## Nb4Ga3 (P6/mmm, No. 191)
PET-OMAD-S (machine-learned potential) results
elastic constant C44: 69.85 GPa
Poisson's ratio (Hill average): 0.298
longitudinal speed of sound in a polycrystal: 5.410 km/s
transverse speed of sound in a polycrystal: 2.904 km/s
elastic Debye temperature: 382.1 K

## S (Pnnm, No. 58), (001)-plane biaxial strain: +3%, cell clamped out of plane
r2SCANh results
calculated band gap: 3.2 eV
measured: unstrained S (native sulfur, Fddd): band gap 2.6 eV (approximate)

## CoGaB2O6 (R-3, No. 148), AFM, alternating (10-10) planes
DFT (r2SCAN) results
remark: doubtful: it includes the strain energy of another functional's geometry
energy relative to the ferromagnetic start: 263.2 meV per Co atom

## AlIn3Ge4O14 (R-3m, No. 166)
hybrid DFT (HSE06) results
calculated band gap: 3.4 eV

## LaFeO3 (R-3c, No. 167), ↑↑↓↓ spin order
PBEsol+U results
remark: doubtful
energy relative to the parallel start: -163.2 meV per Fe atom

## Mn2RhN (P-6m2, No. 187)
r2SCAN+rVV10 results
remark: doubtful: it includes the strain energy of another functional's geometry
energy of formation: -0.1 eV/atom

## C8H8BrNO2 (P21), +2.25% shear strain between [100] and [010]
HSE06+D3(BJ) results
calculated band gap: 3.4 eV

## Ta3Nb2Rh (P4/mmm, No. 123)
RPA@r2SCAN results
energy of formation: -0.2 eV/atom

## Nb7Co (Im-3m, No. 229)
DFT (r2SCAN) results
volume: 17 Å³/atom

## GeH4 (I-43m, No. 217)
DFT (LDA) results
median energy of the optical transitions: 6.906 eV

## CaZrO3 (R-3c, No. 167)
N12 results
hole mass (harmonic mean over directions): 0.803 m_e

## Sn2Ge5Te7 (R-3m), -1% uniaxial strain along [0001]
DFT (r2SCAN) results
mean transverse strain: 0.345 %

## Ta3Pd2 (I4/mmm, No. 139)
v2-sregTM results
calculated band gap: 0.0 eV

## KNbO3 (Amm2), at 2.5 GPa
mTASK results
remark: doubtful
hole mass (harmonic mean over directions): 1.609 m_e

## PdZn (Pmmn)
r2SCAN+rVV10 results
density of states within about 0.2 eV of the Fermi level: 0.301 states/eV per atom
mean Fermi velocity: 8.646 10⁵ m/s

## GaAl3P3As (Pm, No. 6)
DD-r2SCANH results
calculated smallest direct gap: 2.329 eV